Calculated properties

With PBE+D3(BJ), we obtain for orthorhombic BiNbSe₄ (Pmn2₁, no. 31) an E_f of -0.48 eV atom⁻¹.

With PET-OMat-S+D3(BJ) (machine-learned potential), we obtain for Cd3HgSTe3 (R3m) an E_f of -0.33 eV atom⁻¹.

Calculations on monoclinic ZnCdSe₂O₆ (P2₁/c, no. 14) with PBEsol yield an E_f of -1.08 eV atom⁻¹.

With LDA, we obtain for monoclinic ScAlIn₂O₆ (Cm, no. 8) an E_f of -2.58 eV atom⁻¹.

With rSCAN, we obtain for tetragonal BSbO₄ (I4̄, no. 82) (remark: doubtful: it includes the strain energy of another functional's geometry) an E_f of -1.80 eV atom⁻¹.

When Al2O3 (phase not stated) is measured, the formation enthalpy is -1669.8 kJ/mol (298 K). With SevenNet-l3i5+D3(BJ) (machine-learned potential), we obtain for Al2O3 (R-3) an E_f of -3.03 eV atom⁻¹.

With r²SCAN, we obtain for cubic Al₄AsSb₃ (P4̄3m, no. 215) an E_f of -0.33 eV atom⁻¹.

Calculations on monoclinic Sn₄S₅Se₃ (Pm, no. 6) with PBE+D3(BJ) yield an E_f of -0.48 eV atom⁻¹.